Formula; Case; Functional; min. Sb-N distance (centre to ligand) [Å]; Longest Sb(center)–N(ligand) distance [Å]; Sb-O internuclear distance [Å]; N–Sb–N angle [deg]; Smallest N–Sb–O valence angle [deg]; ∠(N–Sb–O)_max [deg]
gaseous Sb(NEtMe)2(OH)⁺; doublet, cation of: bis(ethylmethylamido)(hydroxo)antimony; ωB97X-D3(BJ); 1.951; 2.221; 1.933; 91; 87; 95